Simulation summary

| formula | symmetry | method | remark | result |
|---|---|---|---|---|
| FeNiSi2 | P4/mmm | r2SCAN+SOC | - | density of states N(E) averaged over approximately EF ± 0.2 eV 0.285 states/eV per atom; maximum site-projected spin moment 1.362 Bohr magnetons; largest magnitude of the atomic orbital moment μL 0.012 Bohr magnetons |
| Pb4Hg2Se2TeS3 | C2 | DFT-r2SCAN | without LO-TO splitting | highest Γ-point phonon frequency 252 1/cm |
| K6O2S | P-31m | PET-OMat-S (machine-learned potential) | - | lowest ω_opt(Γ) (< 0 if imaginary) 53.38 1/cm |
| LaRh2Pt3 | Cmmm | DFT-PBEsol | - | enthalpy of formation -0.6 eV per atom |